Calculated properties

LDA gives a rutile cell of 8 TiO2 formula units with 2 Ti replaced with Sc and 1 O atom removed (lowest-energy configuration found, relaxed at zero stress, space group Imm2, ideal rutile axes a ≤ b, single domain, clamped, 0 K) (remark: the same calculation in r2SCAN+rVV10 missed its lab check; undoped rutile TiO2 comes out much too soft) a lowest principal static permittivity of 20.9, a middle principal static permittivity of 39.0 and a highest principal static permittivity of 53.0.

GGA-PBEsol gives a rutile cell of 16 TiO2 formula units with 2 Ti replaced with Gd and 1 O atom removed (lowest-energy configuration found, relaxed to zero stress, space group P1, ideal rutile axes with a ≤ b, single domain at 0 K and constant strain) (remark: the same calculation in r2SCAN+rVV10 missed its lab check; the rutile cell is partly reconstructed; the rutile cell can't hold a distortion that may lower it; the cell is polar, so this may be a frozen ferroelectric's response; undoped rutile TiO2 comes out much too soft) a lowest principal static permittivity of 35.0, a middle principal static permittivity of 75.4 and a highest principal static permittivity of 134.